gas-phase RuO2I fragmenting into RuO2 and atomic iodine; r2SCAN-D4//ωB97X-D3(BJ) (remark: not checked against measurements); bond dissociation energy at 0 K: 2.84 eV
gaseous Sc(SiMe3)Cl2⁻, doublet, anion of: dichloro(trimethylsilyl)scandium; ωB97X-D3(BJ); Sc-Si distance: 2.795 Å; Sc-Cl distance (center to ligand): 2.401 Å; Cl-Sc-Cl angle: 126 degrees; smallest Cl-Sc-Si angle: 116 degrees; largest Cl-Sc-Si angle: 118 degrees
SiHCl3(ads) on dehydrated amorphous SiO2, 1.4 free OH per 100 Å², strained Si exposed, associative (non-dissociative) adsorption at 0.69 nm⁻²; RPBE-D3//r2SCAN+rVV10 (remark: the same calculation in r2SCAN+rVV10 missed its lab check; one small patch, and a learned potential made the glass; the surface is metastable, as it has a lower form; at best metastable, as a reacted form is lower in r2SCAN+rVV10); adsorption energy (negative if bound): -0.51 eV
AlH(CH3)2Cl* + RuCl3* → Al(CH3)2Cl* + RuHCl3* step on the (100) surface of RuAl with Al termination; harmonic transition-state theory on optB88-vdW//rev-vdW-DF2 (remark: the same calculation in rev-vdW-DF2 missed its lab check on barriers; the barrier may be far too high, as the path may not begin at the reactant's lowest pose); log10 of the backward rate constant in s⁻¹ (300 °C, per site at unit coverages): 1.3
C54 TiGe2 [Fddd], r2SCAN structure, axes a < b < c; HSE06 + Boltzmann transport with a constant mean free path (remark: the same calculation in r2SCAN missed its lab check; the mean Hall coefficient's sign depends on the scattering that is assumed); ordinary weak-field Hall coefficient at 295 K (negative if electron-like) (field along a): 2.16 ×10⁻¹⁰ m³/C; ordinary weak-field Hall coefficient at 295 K (negative if electron-like) (field along b): 1.74 ×10⁻¹⁰ m³/C; ordinary weak-field Hall coefficient at 295 K (negative if electron-like) (field along c): 0.344 ×10⁻¹⁰ m³/C; ordinary weak-field Hall coefficient at 295 K (negative if electron-like) (averaged over directions): 1.41 ×10⁻¹⁰ m³/C
aqueous-phase reaction between HCl and Sn(OH)3(OIn(OH)2(H2O)) producing In(OH)3(H2O) and SnCl(OH)3, solutes in molecular (undissociated) form, 1 M in pure water, implicit solvation only; LC-ωPBE-D3(BJ)/SMD//B3LYP-D4 (remark: checked against only a few measurements); Gibbs energy of reaction at 25 °C: -52.2 kJ/mol
H-terminated Si(111) (one H per top-layer Si atom), F atom (in C5H3F6O2; bonded to C; one of 6 alike) of reacted hexafluoroacetylacetone (enol) (turned into C5H3F6O2 (with H from the slab, on Si)), θ = 0.87 nm⁻²; r2SCAN+rVV10 (remark: other products may be lower); bond length F-C: 1.34 Å; height above the adsorbate-free surface's top heavy atom: 4.6 Å
pseudomorphic Ni on V(110); RPBE (remark: the same calculation in r2SCAN+rVV10 missed its lab check on wetting); energy per atom to add monolayer 1 from the unstrained bulk metal (negative if it wets): -0.50 eV; energy per atom to add monolayer 2 from the unstrained bulk metal: 0.31 eV; energy per atom to add monolayer 3 from the unstrained bulk metal: 0.15 eV; change in surface energy from the first monolayer, against the bulk metal: -1.25 J/m²; binding energy per atom of the first monolayer against free atoms (positive if bound): 4.64 eV; energy per atom to bury the first monolayer under the substrate's top layer: 0.51 eV